Simulation summary

rev-vdW-DF2 predicts that the Ta_Hf defect (15-fold site) in Hf₅AlSn₂ (space group C2/c, No. 15) (1 in 20) has a density of states within about 0.4 eV of the Fermi energy of 0.779 states/eV per atom.

HISS+SOC predicts that the (112̄0) RaCa₂As₂ surface (space group P3̄m1, No. 164) (12.2 Å film) has an IP of 4.0 eV.

PET-OMat-S (machine-learned potential) predicts that AgHg₂GaSe₄ (space group I4̄2m, No. 121) has a mean atomic volume of 28 Å^3/atom.

HSEsol gives the v_Te⁰ defect (site 1 of 2) in Sc₄GaTe₂Se (space group P2/m, No. 10) (32-atom cell) a density of states within about 0.4 eV of the Fermi energy of 0.337 states/eV per atom.

hybrid DFT (HSE06) gives the (110) LaYAgZn surface (space group P4mm, No. 99) (5.1 Å film) an electron work function of 3.0 eV.

DFT-LDA predicts that the (100) Ga₂AlP₃ surface (space group C2, No. 5) (5.8 Å film) (remark: doubtful: it includes the strain energy of another functional's geometry) has a surface energy of 1.1 J m-2.

PET-OMAD-S (machine-learned potential) gives the Sc_Ti defect (site 2 of 2) in Ti₄SnC₂P (space group P6̄m2, No. 187) (1 in 16) a substitution energy of 0.3 eV.

PET-OMat-S (machine-learned potential) predicts that Hf2ZrNi4Ge2Si2 (space group Imm2) has a polycrystalline transverse sound velocity of 3.107 km/s and a Debye temperature from elastic constants of 421.2 K.

v2-sregTM predicts that the (110) Sn₃Te surface (space group P4/mmm, No. 123) (9.2 Å film) (remark: doubtful) has a density of states within about 0.2 eV of the Fermi energy of 0.524 states/eV per atom.

rev-vdW-DF2 gives a free-standing 2D crystal of BiSbTe₃ (space group R3m, No. 160) (3 layers) (remark: doubtful) an IP of 5.1 eV.

r2SCAN+D3(BJ)-ATM gives Na substituting for Zn in LiNbO3-type ZnTiO3 (space group R3c) (1 in 8) a substitution energy of 1.4 eV.

DFT (PBEsol) gives AgCd₂AlSe₄ (space group I4̄2m, No. 121) a Debye temperature from elastic constants of 200.0 K.